Computed values

[r2SCAN] Ba3ZnSb2O9 [P63/mmc, No. 194]: frequency of the most intense Raman mode = 754 1/cm, percentage contribution of the strongest mode to the total integrated Raman intensity = 54, differential Raman cross section per unit volume of the strongest line = 370 ×10⁻⁹ per cm per sr, Raman efficiency summed over all modes = 690 ×10⁻⁹ per cm per sr, mean ε∞ = 3.96